First-principles data

Ag₂CdGeS₄ in I4̄2m, no. 121 by r²SCAN -> high-frequency dielectric constant ε∞ (r2SCAN) 6.56
olivine-type Mg2SiS4 in Pnma by r²SCAN -> high-frequency dielectric constant ε∞ (r2SCAN) 4.61
Li₂CO₃ in P3₁21, no. 152 by r²SCAN -> high-frequency dielectric constant ε∞ (r2SCAN) 2.33
Rb₂AgC₃ in R3m, no. 160 by r²SCAN -> high-frequency dielectric constant ε∞ (r2SCAN) 2.74
Tl2BaTe2 in R-3m by r²SCAN -> high-frequency dielectric constant ε∞ (r2SCAN) 8.82
Ba₃Lu₄O₉ in R3, no. 146 by r²SCAN -> high-frequency dielectric constant ε∞ (r2SCAN) 4.02
AuAlS₂ in R3̄m, no. 166 by r²SCAN -> high-frequency dielectric constant ε∞ (r2SCAN) 7.12
laffittite (AgHgAsS₃) by r²SCAN -> high-frequency dielectric constant ε∞ (r2SCAN) 8.64
Li₂B₂S₅ in Cmcm, no. 63 by r²SCAN -> high-frequency dielectric constant ε∞ (r2SCAN) 3.83
RbBi₂F₇ in C2/m, no. 12 by r²SCAN -> high-frequency dielectric constant ε∞ (r2SCAN) 2.74
Bi2SeSF2 in P4/nmm by r²SCAN -> high-frequency dielectric constant ε∞ (r2SCAN) 12.29
LiBO2 in P21 by r²SCAN -> high-frequency dielectric constant ε∞ (r2SCAN) 2.48
Li₃AuC₄ in R32, no. 155 by r²SCAN -> high-frequency dielectric constant ε∞ (r2SCAN) 4.32
orthorhombic perovskite LaYO₃ by r²SCAN -> high-frequency dielectric constant ε∞ (r2SCAN) 4.25
Pb₂MgTeO₆ in R3, no. 146 by r²SCAN -> high-frequency dielectric constant ε∞ (r2SCAN) 5.01
BaO₂ in P6₃/mmc, no. 194 by r²SCAN -> high-frequency dielectric constant ε∞ (r2SCAN) 2.92